[r2SCAN meta-GGA] Sn₂Sb₂Te₅ (#8): volume = 34 Å³ per atom
[GGA-PBEsol] ZnHgS2 (Pmn21): hole mass (harmonic mean over directions) = 0.175 m_e, shear modulus (Hill average) = 15.82 GPa, Young's modulus (Hill average) = 43.26 GPa, highest zone-centre vibration of the computed cell = 324.8 cm⁻¹, energy of mixing from ZnS and HgS in the P42/mnm structure = 32.88 meV/atom, Poisson's ratio (Hill average) = 0.368
[G0W0+BSE] LiNbO3-type TiMgO₃: binding energy of the lowest direct exciton = 1.060 eV, energy of the lowest bright exciton = 5.147 eV, refractive index at 589 nm with excitons = 2.111 [observed: TiMgO3 (geikielite (hexagonal), R-3): refractive index = 2.19 (mean index)]
[MS-B86bl] TaCoIr2 (I-4m2): formation energy = -0.4 eV per atom
[HSE06 hybrid DFT] AuAg4Sn (Pm): density of states within about 0.4 eV of the Fermi level = 0.224 states/eV per atom
[HSE06 hybrid DFT] PdFe₂Ti₃ (#123): density of states within about 0.4 eV of the Fermi level = 0.331 states/eV per atom
[r2SCAN meta-GGA] Mg₂Si (#225), biaxial ε∥ = +1%, (111) plane: lattice constant a = 6.362 Å, density = 1.978 g/cm³, mean distance to the nearest neighbour = 2.733 Å, shortest distance from Si to its first shell of neighbours = 2.733 Å, longest distance from Si to its first shell of neighbours = 2.762 Å, strain normal to the (111) plane = -0.383 % [observed: unstrained Mg2Si (antifluorite, Fm-3m): density = 2 g/cm³; unstrained Mg2Si (β, cubic, Fm-3m): a = 6.351 Å (precipitate phase in Al-Mg-Si alloys)]
[r2SCAN meta-GGA] Ag₂Y₂Se₃S (#8) (remark: without LO-TO splitting): highest zone-center phonon frequency = 276 cm⁻¹
[HSE06 hybrid DFT] CsRb2AgF4 (Imm2): calculated smallest direct gap = 3.997 eV
[r2SCAN meta-GGA] Na2CaCl4 (Cmmm): hole mass (harmonic mean over directions) = 2.195 m_e
[HSE06 hybrid DFT] In₂AsAlSb₄ (#6): density of states within about 0.2 eV of the Fermi level = 0.033 states/eV per atom
[r2SCAN meta-GGA] Ti2Pt2GeSi (R3m): lattice constant a = 4.177 Å, lattice constant c = 20.49 Å, density = 9.439 g/cm³, mean distance to the nearest neighbour = 2.537 Å, shortest distance from Si to its first shell of neighbours = 2.521 Å, longest distance from Si to its first shell of neighbours = 2.545 Å
[DFT-LDA] η-Sn₄Au (#68), under uniaxial strain of +3% in the [100] direction, other dimensions fixed: density of states within about 0.2 eV of the Fermi level = 0.496 states/eV per atom
[GGA-PBEsol] Cu₄Cs₄Te₃Se (#8), -1.5% [100] uniaxial strain: calculated smallest direct gap = 1.432 eV
[MS0] SrAuCuSi2 (I-4m2), +0.8% uniaxial strain along [001]: volume = 18 Å³ per atom
[r2SCAN meta-GGA] CaBa₂GeTe₄ (#10) (remark: doubtful): mean electron effective mass = 0.43 electron masses
[PET-OMat-S (machine-learned potential)] In₃GaPAs₃ (#8): formation energy = -0.2 eV per atom
[r2SCAN meta-GGA] CdZnPt₈Co₂ (#139): volume = 15 Å³ per atom
[DFT-LDA] Sc₂MgO₄ (#227) (remark: doubtful: it includes the strain energy of another functional's geometry): formation energy = -3.6 eV per atom
[r2SCAN meta-GGA] Tl₂SCl₆ (#71) (remark: without LO-TO splitting): highest zone-center phonon frequency = 332 cm⁻¹
[TPSS] VNbTa (#74) (remark: doubtful: it includes the strain energy of another functional's geometry): energy of mixing from TaV2 and TaNb2 in the Fd-3m structure = 29.47 meV/atom
[r2SCAN+D3(BJ)-ATM] Na4Cl3Br (Pm-3m): formation energy = -2.1 eV per atom
[GGA-PBEsol] Co₂BaF₆ (#162), +1.6% [112̄0] uniaxial strain (remark: without LO-TO splitting): highest zone-center phonon frequency = 443 cm⁻¹
[r2SCAN meta-GGA] Hf4AuGa (I422): formation energy = -0.4 eV per atom
[HSE06 hybrid DFT] PdPtSc₂ (#225): lowest optical phonon at the zone centre (negative if imaginary) = 66.89 cm⁻¹
[GGA-PBEsol] Ga₂Na₂O₂SSe (#6), biaxial ε∥ = +2%, (001) plane: lowest optical phonon at the zone centre (negative if imaginary) = 71.80 cm⁻¹, mean electronic relative permittivity = 4.084, long-wavelength refractive index (mean over directions) = 2.021
[PET-MAD-S 1.6 (machine-learned potential)] LiNbO3-type SnZnO₃: volume = 11 Å³ per atom
[MACE-MPA-0 (machine-learned potential)] Al4NP3 (P3m1): volume = 18 Å³ per atom
[LAK] Ga₄Sb₃P (#215), -1.5% [111] uniaxial strain: energy relative to the unstrained cell = 2.128 meV/atom, uniaxial stress, positive in tension = -1.740 GPa
[GGA-PBEsol] SnSrTe₂ (#8): volume = 34 Å³ per atom
[DFT-LDA] Pt₄Cu (#87), biaxial ε∥ = +1.6%, (001) plane: density of states within about 0.2 eV of the Fermi level = 1.203 states/eV per atom, energy relative to the unstrained cell = 4.203 meV/atom, mean in-plane stress, positive in tension = 2.847 GPa
[PBEsol+SOC] VTi₂Si₂Ge (#65): density of states within about 0.2 eV of the Fermi level = 0.633 states/eV per atom